Within PET-OMAD-S (machine-learned potential), Zr6Zn2AlIn3 (space group I4mm) (on the lattice of Ti6Zn2AlIn3) (remark: without LO-TO splitting) is found to have a highest zone-center phonon of 356 cm-1. Cr2Mn3Al (space group P4/mmm) (+1.5% biaxial strain in the (001) plane) was studied in HSE06 (remark: without LO-TO splitting), where its highest zone-center phonon equals 437 cm-1. Ga3GeCN3 (space group Pm) (at 3 gigapascals) was studied in PBEsol (remark: without LO-TO splitting), where its highest zone-center phonon equals 750 cm-1. TiTaAl (space group P63/mmc) was studied in PET-MAD-S 1.6 (machine-learned potential) (remark: without LO-TO splitting), where its highest zone-center phonon equals 365 cm-1. ordered Ge0.2Si0.8 (space group Imm2) was studied in PBEsol (remark: without LO-TO splitting), where its highest zone-center phonon equals 496 cm-1. Within PBEsol, Pt2NbZn (space group P4/mmm) (fixed MgNbPt2 cell) (remark: without LO-TO splitting) is found to have a highest zone-center phonon of 217 cm-1. Within r2SCAN, NaAlO2 (space group I-42d) (on the lattice of NaGaO2) (remark: without LO-TO splitting) is found to have a highest zone-center phonon of 787 cm-1. AlGa4As3N2 (space group C2) was studied in HSE06 (remark: without LO-TO splitting), where its highest zone-center phonon equals 590 cm-1. Within PBEsol, Al5Ni4Co (space group P4/mmm) (remark: without LO-TO splitting) is found to have a highest zone-center phonon of 379 cm-1. Within SevenNet-0 (machine-learned potential), VWSi2C4 (space group P3m1) (remark: without LO-TO splitting) is found to have a highest zone-center phonon of 797 cm-1. SnCa2Se2S (space group Imm2) (+0.75% (001) biaxial strain) was studied in r2SCAN (remark: without LO-TO splitting), where its highest zone-center phonon equals 212 cm-1. Within HSE06+D3(BJ), W2C3 (space group P63/mmc) (on the lattice of W2N3) (remark: without LO-TO splitting) is found to have a highest zone-center phonon of 757 cm-1. Within PBEsol, ordered AgIn0.5Ga0.5SeTe (space group C2) (remark: without LO-TO splitting) is found to have a highest zone-center phonon of 219 cm-1. Within PET-OMAD-S+D3(BJ) (machine-learned potential), ordered GaTe0.5Se0.5 (space group P-6m2) (remark: without LO-TO splitting) is found to have a highest zone-center phonon of 297 cm-1. Within PBEsol, Cd3N2 (space group P-3m1) (remark: without LO-TO splitting) is found to have a highest zone-center phonon of 326 cm-1. NbMoGe4 (space group C2/m) was studied in HSE06 (remark: without LO-TO splitting), where its highest zone-center phonon equals 261 cm-1. SnSrO3 (space group Pm-3m) (at 10 gigapascals) was studied in PBEsol (remark: without LO-TO splitting), where its highest zone-center phonon equals 776 cm-1. Heusler Co2FeSn (space group Fm-3m) was studied in PBEsol (remark: without LO-TO splitting), where its highest zone-center phonon equals 237 cm-1. AuGeBi (space group P3m1) was studied in HSE06 (remark: without LO-TO splitting), where its highest zone-center phonon equals 155 cm-1. Within r2SCAN, Ba2NF (space group R-3m) (at 2 gigapascals) (remark: without LO-TO splitting) is found to have a highest zone-center phonon of 401 cm-1. Within r2SCAN, Al2GaBP4 (space group R3m) (-1.2% (0001) biaxial strain) (remark: without LO-TO splitting) is found to have a highest zone-center phonon of 725 cm-1. Al3B3As4Sb2 (space group P3m1) (+0.75% (0001) biaxial strain) was studied in SG4 (remark: without LO-TO splitting), where its highest zone-center phonon equals 613 cm-1. Within CHGNet 0.3.0 (machine-learned potential), ordered GaP0.25Sb0.75 (space group Cm) (-1.6% (001) biaxial strain) (remark: without LO-TO splitting) is found to have a highest zone-center phonon of 249 cm-1. ZnAgPtPd (space group I4/mmm) was studied in PBEsol (remark: without LO-TO splitting), where its highest zone-center phonon equals 223 cm-1. PtNiF6 (space group R-3) (+0.75% (10-10) biaxial strain) was studied in r2SCAN (remark: without LO-TO splitting), where its highest zone-center phonon equals 585 cm-1. Within r2SCAN, ZnPt2Y3 (space group P4/mmm) (fixed Y3Co2Zn cell) (remark: without LO-TO splitting) is found to have a highest zone-center phonon of 192 cm-1. Within PBEsol+D3(BJ), NOClF4 (space group I4cm) (at 4.5 gigapascals) (remark: without LO-TO splitting) is found to have a highest zone-center phonon of 2113 cm-1. Within PBEsol, RuTa3 (space group P4/mmm) (remark: without LO-TO splitting) is found to have a highest zone-center phonon of 199 cm-1. Within r2SCAN, SnInCuTe3Se (space group P1) (remark: without LO-TO splitting) is found to have a highest zone-center phonon of 203 cm-1. Zr3Ir2CuAl3 (space group P-62m) was studied in PET-MAD-S 1.6 (machine-learned potential) (remark: without LO-TO splitting), where its highest zone-center phonon equals 308 cm-1. Within r2SCAN, ordered In0.5Ga0.5F3 (space group R-3) (remark: without LO-TO splitting) is found to have a highest zone-center phonon of 628 cm-1. Bi2AuGa (space group R3m) (at 3 gigapascals) was studied in r2SCAN (remark: without LO-TO splitting), where its highest zone-center phonon equals 186 cm-1.